We ran r2SCAN on MnCu12Ga3 (P4/mmm) and found that its Mn 3d partial density of states at the Fermi level per eV per Mn atom is 0.38, its Cu 3d partial density of states at the Fermi level per eV per Cu atom is 0.093, its Ga 4s partial density of states at the Fermi level per eV per Ga atom is 0.068 and its Ga 4p partial density of states at the Fermi level per eV per Ga atom is 0.45. When FeIr₅Al₆ (Cmmm) is calculated with r2SCAN, the Fe 3d partial density of states at the Fermi level per eV per Fe atom is 0.22, the Ir 5d partial density of states at the Fermi level per eV per Ir atom is 0.11 and the Al 3p partial density of states at the Fermi level per eV per Al atom is 0.055. When YNi₅Al (Pnma) is calculated with r2SCAN, the Y 4d partial density of states at the Fermi level per eV per Y atom is 0.27, the Ni 3d partial density of states at the Fermi level per eV per Ni atom is 0.74 and the Al 3p partial density of states at the Fermi level per eV per Al atom is 0.20. When Hf₂TiRh (P4/mmm) is calculated with r2SCAN, the Hf 5d partial density of states at the Fermi level per eV per Hf atom is 0.41, the Ti 3d partial density of states at the Fermi level per eV per Ti atom is 0.36 and the Rh 4d partial density of states at the Fermi level per eV per Rh atom is 0.31. When CuAu (Pm-3m) is calculated with r2SCAN, the Cu 3d partial density of states at the Fermi level per eV per Cu atom is 0.11 and the Au 5d partial density of states at the Fermi level per eV per Au atom is 0.078. When CoNiZnAl (F-43m) is calculated with r2SCAN, the Co 3d partial density of states at the Fermi level per eV per Co atom is 0.36, the Ni 3d partial density of states at the Fermi level per eV per Ni atom is 0.26, the Zn 3d partial density of states at the Fermi level per eV per Zn atom is 0.014 and the Al 3p partial density of states at the Fermi level per eV per Al atom is 0.21. We ran r2SCAN on Ca₄PtAu₃ (Pmm2) and found that its Ca 3d partial density of states at the Fermi level per eV per Ca atom is 0.34, its Pt 5d partial density of states at the Fermi level per eV per Pt atom is 0.11 and its Au 5d partial density of states at the Fermi level per eV per Au atom is 0.035. When RuPd₄ (I4/m) is calculated with r2SCAN, the Ru 4d partial density of states at the Fermi level per eV per Ru atom is 1.49 and the Pd 4d partial density of states at the Fermi level per eV per Pd atom is 0.80.